Computed values

r²SCAN on a learned potential's paths gives V_{In} migration in orthorhombic GaInN2 (No. 26) (ion charge: 3, path: the easiest that leads in all three directions) an energy barrier to migration in three dimensions using only the diffusing ion's own sites of 4.18 eV.